Within AM05, monoclinic In3HgCd2Sb3S3 (space group Cm) is found to have an energy of mixing from CdInSbS and HgInSbS in the R3m structure of -1.402 meV/atom.